Simulation summary

InGaZnO4 (IGZO) [P2/m], complex of a Sn substitutional on In and a Zn antisite on the Ga site (Sn_In–Zn_Ga), Ga and Zn ordered in rows, charge 0, on the In site with 6 O at 2.17 to 2.23 Å, atom: Zn with 5 O at 1.97 to 2.29 Å, part of the defect
functional: HSE06 ΔSCF on r2SCAN geometries
remark: such values missed their lab check, which had only other elements
EB(Zn 2p) − EB(Zn 2p, perfect crystal): -0.27 eV